Mg5HgO6 (C2/m)
functional: MACE-MPA-0 (machine-learned potential)
compression modulus: 140 GPa

BaVO3 (P2_1/m), lattice parameters set to SrVO3 values
functional: DFT (PBEsol)
compression modulus: 109 GPa

CaZnV2O7 (C2)
functional: r2SCAN meta-GGA
compression modulus: 92 GPa

TiZr3S6Se2 (R-3m)
functional: vdW-DF2
compression modulus: 41 GPa

Nb3CAs (Cmcm), on the lattice of V3CAs
functional: DFT (PBEsol)
compression modulus: 506 GPa

Mg3Pt4Ga (P4/mmm)
functional: DFT (PBEsol)
compression modulus: 147 GPa

NbMo8 (I4/mmm)
functional: PET-OMat-S (machine-learned potential)
compression modulus: 239 GPa

RePd12 (Im-3)
functional: r2SCAN meta-GGA
compression modulus: 177 GPa